Computed values

When an In atom (bonded to 6 O; 3.29 Å from the defect) at interstitial H (charge -1; as H on metal; nearest metals Ga at 1.7 Å, Zn at 1.7 Å, Ga at 3.0 Å, In at 3.3 Å and Ga at 3.4 Å) in amorphous InGaZnO4 is calculated with LAK on r2SCAN geometries (remark: such values missed their lab check, which had only other elements; a learned potential made the glass; the structure isn't a minimum in HSE06; usually not the lowest form at this charge), the ¹¹⁵In quadrupolar coupling constant C_Q is 124 MHz.